Computed values

PET-OMat-S+D3(BJ) (machine-learned potential) gives a Si atom occupying a N lattice site in AgNO2 [Imm2] (1 in 8) (remark: doubtful: it relaxed to a cell whose proportions differ from the given one's by over 8%) a substitution energy of -2.91 eV.
PBE predicts that the barium hafnium zirconium oxide Ba2HfZrO6 [P4/mmm] has a lattice constant a of 5.969 Å and a lattice constant c of 4.220 Å.
HSE06 gives the zinc indium sulfide Zn15InS16 [P3m1] (remark: doubtful) a largest spin moment on one atom of 0.164 μB.
rev-vdW-DF2 gives ordered Sn0.5Ge0.5Se [P2_1/m] a mean spacing of the layers of 11.43 Å.